At the r2SCAN level, Pd4Zn3Ag2 in No. 71 shows a volume of 14.9 Å³ per atom.
According to TM, CaIrInSn in No. 36 (under an applied pressure of 2 GPa) has a density of states within about 0.2 eV of the Fermi level of 0.453 states/eV per atom.
According to HSE06+D3, BiTe2Br4 in P-1 has a calculated band gap of 1.58 eV.
At the vdW-DF-C09 level, Sn5Ge10C in No. 156 (remark: doubtful: it includes the strain energy of another functional's geometry) shows a formation energy of 0.29 eV per atom.